Within ωB97M-V//ωB97X-D3(BJ), the formation of CH<sub>3</sub>SiH(CH<sub>3</sub>)SiHClCH<sub>3</sub> from SiH(CH<sub>3</sub>)<sub>3</sub> and SiHCl via gas-phase insertion is found to have a reaction enthalpy at 298 K of -180.4 kJ/mol, a Gibbs energy of reaction at 100 °C and 1 bar of -122.6 kJ/mol, a Gibbs energy of reaction at 200 °C and 1 bar of -106.3 kJ/mol, a Gibbs energy of reaction at 300 °C and 1 bar of -90.1 kJ/mol and a Gibbs energy of reaction at 400 °C and 1 bar of -74.0 kJ/mol.
Hf(CH<sub>3</sub>O)<sub>3</sub>F + HF → Hf(CH<sub>3</sub>O)<sub>2</sub>F<sub>2</sub> + CH<sub>3</sub>OH (gas-phase protonolysis) was studied in CCSD(T)//ωB97X-D3(BJ) (remark: the same calculation in ωB97M-V missed its lab check on transition metals' reaction enthalpies), where its reaction enthalpy at 298 K equals -37.5 kJ/mol.
the gas-phase ligand-exchange reaction Sb(N(CH<sub>3</sub>)<sub>2</sub>)3 + Al(CH<sub>3</sub>)<sub>3</sub> → Sb(N(CH<sub>3</sub>)<sub>2</sub>)2(CH<sub>3</sub>) + Al(N(CH<sub>3</sub>)<sub>2</sub>)(CH<sub>3</sub>)<sub>2</sub> was studied in PBE0-D3(BJ)//ωB97X-D3(BJ) (remark: not checked against measurements), where its reaction enthalpy at 298 K equals -62.7 kJ/mol.
Within PBE0-D3(BJ)//ωB97X-D3(BJ), the vapor-phase protonolysis of Ti(CH<sub>3</sub>CH(CH<sub>3</sub>)O)4 with HCl, yielding Ti(CH<sub>3</sub>CH(CH<sub>3</sub>)O)3Cl + CH<sub>3</sub>CH(CH<sub>3</sub>)OH (remark: the same calculation in ωB97M-V missed its lab check on transition metals' reaction enthalpies) is found to have a reaction enthalpy at 298 K of -31.4 kJ/mol.
the gas-phase protolysis Al(CH3O)2(CH3) + CH3OH → Al(CH3O)3 + CH4 was studied in PBE0-D3(BJ)//ωB97X-D3(BJ), where its reaction enthalpy at 298 K equals -120.3 kJ/mol.
the gas-phase abstraction Rh(C2H4)2(acac) + F → Rh(CH3C(O)CHC(CH2)O)(C2H4)2 + HF (acac: acetylacetonate) was studied in PW6B95-D3(BJ)//ωB97X-D3(BJ) (remark: the same calculation in ωB97M-V missed its lab check on transition metals' reaction enthalpies), where its reaction enthalpy at 298 K equals -170.9 kJ/mol.
Within PW6B95-D3(BJ)//ωB97X-D3(BJ), the gas-phase abstraction Ir(Me-amd)(CO)2 + CH3 → Ir(CH3NC(CH3)NCH2)(CO)2 + CH4 (Me-amd: N,N'-dimethylacetamidinate) (remark: the same calculation in ωB97M-V missed its lab check on transition metals' reaction enthalpies) is found to have a reaction enthalpy at 298 K of -79.2 kJ/mol.
the gas-phase ligand exchange WOF4 + SiCl(CH3)3 → WOClF3 + SiF(CH3)3 was studied in PW6B95-D3(BJ)//ωB97X-D3(BJ) (remark: not checked against measurements), where its reaction enthalpy at 298 K equals -17.6 kJ/mol.
the gas-phase protolysis GeClI3 + HI → GeI4 + HCl was studied in CCSD(T)//ωB97X-D3(BJ), where its reaction enthalpy at 298 K equals -14.3 kJ/mol.
the gas-phase abstraction Mo((CH3)3CN)2(N(CH3)2)2 + H → Mo((CH3)3CN)2(CH3NCH2)(N(CH3)2) + H2 was studied in ωB97M-V//ωB97X-D3(BJ) (remark: this method missed its lab check on transition metals' reaction enthalpies), where its reaction enthalpy at 298 K equals -63.2 kJ/mol, its Gibbs energy of reaction at 100 °C and 1 bar equals -72.8 kJ/mol, its Gibbs energy of reaction at 200 °C and 1 bar equals -75.7 kJ/mol, its Gibbs energy of reaction at 300 °C and 1 bar equals -78.8 kJ/mol and its Gibbs energy of reaction at 400 °C and 1 bar equals -81.9 kJ/mol.
the gas-phase formation of CrH(O)<sub>2</sub>Cl and SiCl(CH<sub>3</sub>)<sub>3</sub> from CrO<sub>2</sub>Cl<sub>2</sub> and SiH(CH<sub>3</sub>)<sub>3</sub> via ligand exchange was studied in ωB97M-V//ωB97X-D3(BJ) (remark: not checked against measurements; a species has a lower, rearranged form), where its reaction enthalpy at 298 K equals -42.5 kJ/mol, its Gibbs energy of reaction at 100 °C and 1 bar equals -46.3 kJ/mol, its Gibbs energy of reaction at 200 °C and 1 bar equals -47.4 kJ/mol, its Gibbs energy of reaction at 300 °C and 1 bar equals -48.5 kJ/mol and its Gibbs energy of reaction at 400 °C and 1 bar equals -49.7 kJ/mol.
the gas-phase abstraction pathway from Ga(C<sub>2</sub>H<sub>5</sub>)<sub>3</sub> + CH<sub>3</sub> to Ga(C<sub>2</sub>H<sub>4</sub>)(C<sub>2</sub>H<sub>5</sub>)<sub>2</sub> + CH<sub>4</sub> was studied in PW6B95-D3(BJ)//ωB97X-D3(BJ), where its reaction enthalpy at 298 K equals -77.2 kJ/mol.
the gas-phase formation of HfH<sub>2</sub>Cl<sub>2</sub> and AlH<sub>2</sub>Cl from HfHCl<sub>3</sub> and AlH<sub>3</sub> via ligand exchange was studied in PBE0-D3(BJ)//ωB97X-D3(BJ) (remark: not checked against measurements), where its reaction enthalpy at 298 K equals 48.9 kJ/mol.
the gas-phase protolysis MnCp2 + HCOOH → Mn(HCOO)Cp + CpH was studied in r2SCAN-D4//ωB97X-D3(BJ) (remark: the same calculation in ωB97M-V missed its lab check on transition metals' reaction enthalpies; a ground state's spin is unsure), where its reaction enthalpy at 298 K equals -33.2 kJ/mol.
the gas-phase abstraction pathway from NbF<sub>5</sub> + GeH<sub>3</sub> to NbF<sub>4</sub> + GeH<sub>3</sub>F was studied in PBE0-D3(BJ)//ωB97X-D3(BJ) (remark: the same calculation in ωB97M-V missed its lab check on transition metals' reaction enthalpies), where its reaction enthalpy at 298 K equals -11.9 kJ/mol.
the gas-phase oxidative addition Ru(acac)2(CO) + N2H4 → Ru(acac)2(NH2)2(CO) (acac: acetylacetonate) was studied in r2SCAN-D4//ωB97X-D3(BJ) (remark: the same calculation in ωB97M-V missed its lab check on transition metals' reaction enthalpies; a species has a lower, rearranged form), where its reaction enthalpy at 298 K equals -63.0 kJ/mol.